optB86b-vdW gives Co₆Ge₂MgSi₄ (space group P3m1) ((0001)-plane biaxial strain: +1%) a density of states within about 0.4 eV of the Fermi level of 0.493 states/eV per atom. PET-OMat-S (machine-learned potential) predicts that Nb₂Zr (space group Fd3̄m) (remark: without LO-TO splitting) has a top optical phonon of 283 cm⁻¹. HSE06 gives O₇OsSr₃Zr (space group I4mm) (remark: doubtful) a largest spin moment on one atom of 0.461 μB. MACE-MPA-0+D3(BJ) (machine-learned potential) gives Ba₂O₆SnZr (space group P4/mmm) a shear modulus (Hill average) of 85.73 GPa, a Young's modulus (Hill average) of 215.3 GPa, an elastic constant C11 of 275.5 GPa, an elastic constant C12 of 79.41 GPa, an elastic constant C13 of 82.17 GPa and an elastic constant C33 of 283.4 GPa.